We ran PET-OMat-S (machine-learned potential) on Lu2ScHfN4 (No. 65) and found that its mixing enthalpy with respect to Cmmm Sc3HfN4 and Cmmm Lu3HfN4 is 23.13 meV/atom.